1. silicon-rich amorphous SiN:H containing 13 at.% hydrogen (modeled as Si52N56H16), reaction Si-N + NH3 → Si-NH2 + H-N of one molecule with one Si-N bond, with the unreacted molecule adjacent to a single typical 1.75 Å bond, target Si 4-fold coordinated by N, leaving N 3-fold by Si at 118° and 127° to the bond: r2SCAN+rVV10 (remark: the glass is a bond-switching model) distance of the departing nitrogen atom from the attacked silicon atom 1.75 Å, distance of the molecule's nitrogen atom from the attacked silicon atom 5.54 Å, separation between the incoming molecule's N and the transferred H 1.02 Å, distance of the transferred hydrogen atom from the leaving nitrogen atom 4.27 Å
2. amorphous SiOCN with 11% H (modelled as Si40O40N18C10H14), reaction Si-N + NH3 → Si-NH2 + H-N of one molecule with one Si-N bond, at one 1.8 Å bond picked for a low transition state, with the attacked Si bonded to 1 O, 2 N and 1 C, and the leaving N to 3 Si at angles of 111° and 131° to the bond, at the transition state: r2SCAN+rVV10 (remark: the glass is a bond-switching model) distance of the departing nitrogen atom from the attacked silicon atom 2.69 Å, distance of the molecule's nitrogen atom from the attacked silicon atom 1.84 Å, separation between the incoming molecule's N and the transferred H 1.03 Å, distance of the transferred hydrogen atom from the leaving nitrogen atom 2.03 Å